Within PET-OMAD-S (machine-learned potential), a neutral Pd vacancy defect in rhombohedral Ga4PdIr2Ba in R-3m (32-atom host supercell, chemical potentials taken from the elemental phases) is found to have a formation energy E_f of 0.94 eV. Within optPBE-vdW, a neutral In vacancy defect (site 3 of 4) in monoclinic Al3In4P5Sb2 in Cm (42-atom host supercell, chemical potentials taken from the elemental phases) (remark: doubtful: it includes the strain energy of another functional's geometry) is found to have a formation energy E_f of 1.56 eV. Within GGA-PBEsol, a neutral Y-on-Ir antisite (5-fold site) in YIr2Si2 in P4/nmm (30-atom cell, from the pure elements) is found to have a formation energy E_f of 3.55 eV. A neutral Te vacancy defect (next to 3 Mg and 1 Zn) in monoclinic Zn4MgS3Te2 in Cm (30-atom host supercell, chemical potentials taken from the elemental phases) was studied in PET-OMat-S (machine-learned potential), where its formation energy E_f equals 1.84 eV.